ordered Ca3In0.5Ga0.5O (Fm-3m); DFT-r2SCAN (remark: without LO-TO splitting); maximum zone-center phonon frequency (no LO-TO splitting) 336 cm^-1